DFT results

1. KLi₃SiO₄ (space group I4₁/a): r²SCAN crystallographic density Dx 2.58 g/cm3, formation energy with respect to competing phases 5 meV per atom, E_coh 4.90 eV/atom
2. Yb2SbH (space group P4/nmm): r2SCAN+rVV10 crystallographic density Dx 9.20 g/cm3, E_coh 3.47 eV/atom, electronic DOS g(EF) 0.602 per eV per atom
3. PbBr₄ (space group P1̄): r2SCAN+rVV10 crystallographic density Dx 5.29 g/cm3, E_coh 2.40 eV/atom
4. NbOF3 (space group Cmcm): r2SCAN+rVV10 crystallographic density Dx 4.30 g/cm3, formation energy with respect to competing phases -42 meV per atom, E_coh 5.75 eV/atom